Calculations on C₄H₁₄F₂N₂O₁₀P₂U₂ [P1̄, triclinic] with r²SCAN+rVV10 yield a per-axis rms displacement of N atoms from equilibrium at 0 K of 0.068 Å, a per-axis rms displacement of H atoms from equilibrium at 0 K of 0.134 Å, a per-axis rms displacement of U atoms from equilibrium at 0 K of 0.033 Å, a per-axis rms displacement of C atoms from equilibrium at 0 K of 0.070 Å, a per-axis rms displacement of P atoms from equilibrium at 0 K of 0.048 Å and a per-axis rms displacement of O atoms from equilibrium at 0 K of 0.070 Å.
Calculations on Bi₂(SO₄)₃ (bismuth(III) sulfate) [C2/c, monoclinic] with DFT (r2SCAN) yield a per-axis rms displacement of Bi atoms from equilibrium at 0 K of 0.035 Å, a per-axis rms displacement of S atoms from equilibrium at 0 K of 0.044 Å and a per-axis rms displacement of O atoms from equilibrium at 0 K of 0.066 Å.
Calculations on RbAgThSe₃ [Cmcm, orthorhombic] with r²SCAN+rVV10 yield a per-axis rms displacement of Rb atoms from equilibrium at 0 K of 0.055 Å, a per-axis rms displacement of Ag atoms from equilibrium at 0 K of 0.048 Å, a per-axis rms displacement of Th atoms from equilibrium at 0 K of 0.032 Å and a per-axis rms displacement of Se atoms from equilibrium at 0 K of 0.044 Å.
Calculations on Sr3ScP3 [Pnma] with r²SCAN+rVV10 yield a per-axis rms displacement of Sr atoms from equilibrium at 0 K of 0.045 Å, a per-axis rms displacement of Sc atoms from equilibrium at 0 K of 0.046 Å and a per-axis rms displacement of P atoms from equilibrium at 0 K of 0.054 Å.